Calculations on CdCrF6 in R-3 with r2SCAN+rVV10 yield a calculated bandgap energy of 0.67 eV.

Calculations on pyrochlore yttrium zirconate (uniaxial strain ε = +1.2% along [001]) with PBEsol yield a calculated bandgap energy of 2.75 eV.

With HSE06+D3, we obtain for AsS2 in No. 12 (uniaxial strain ε = +2% along [010]) a calculated bandgap energy of 1.45 eV.

With r²SCAN, we obtain for FeIrPtGa in F-43m a calculated bandgap energy of 0.00 eV.

Calculations on hafnium gallium boride (HfGaB4) in No. 71 with HSE06 yield a calculated bandgap energy of 0.00 eV.

Experiment gives unstrained Cr2B (tetragonal, I4/mcm) a band gap of 0 eV (metallic, no gap). With MN15-L, we obtain for Cr2B in I4/mcm (+2% uniaxial strain along [001]) a calculated bandgap energy of 0.00 eV.

With TPSS, we obtain for B3InN4 in No. 38 (-0.75% (010) biaxial strain) a calculated bandgap energy of 0.42 eV.

Calculations on sodium aluminum hydride (Na2AlH5) in No. 123 with N12 yield a calculated bandgap energy of 2.04 eV.

With rev-vdW-DF2, we obtain for CNb2Se2 in No. 166 (in the unit cell of Nb2CS2) a calculated bandgap energy of 0.00 eV.

Calculations on ordered BaMo0.5W0.5O3 in No. 225 with HSE06 yield a calculated bandgap energy of 0.00 eV.

With r²SCAN, we obtain for Mn3Pt4Ni4 in Immm (-0.75% biaxial strain in the (001) plane) (remark: not the ground state) a calculated bandgap energy of 0.00 eV.

Calculations on UFe4Si4 in I4/m with LDA (remark: not the ground state) yield a calculated bandgap energy of 0.00 eV.